DFT results

BeZnTe₂ (beryllium zinc telluride) in Cm
functional: HSE06
formation energy per atom: -0.5 eV per atom

PtGaSi in P4/nmm
functional: r2SCAN
average volume per atom: 17 Å^3/atom